According to optB88-vdW, a neutral Na vacancy (site 1 of 2) in Na2LiRhCl6 (space group R3) (cell size N_atoms = 30) has a total magnetization of the cell of 1 μB and a largest on-site spin moment of 0.316 μB.
At the r²SCAN level, neutral antisite Ge on the Mg sublattice in YbMgGe (space group Pnma) (cell size N_atoms = 24) shows an average displacement of first-nearest-neighbor atoms away from the defect site of -0.017 angstrom and a maximum atomic displacement in the host lattice of 0.256 angstrom.
At the GGA-PBEsol level, SrCoGe2 (space group R-3m) shows an a-axis lattice constant of 3.991 angstrom, a cell parameter along the c axis of 16.91 angstrom, a calculated density of 6.233 g/cm^3, a mean nearest-neighbour distance of 2.590 angstrom and a min. internuclear distance of 2.416 angstrom.
At the HSE level, the (110) surface of Co2AlSi (space group P4/mmm) (11.4 Å film) (remark: doubtful: it includes the strain energy of another functional's geometry) shows a surface energy per unit area of 2.14 J m⁻².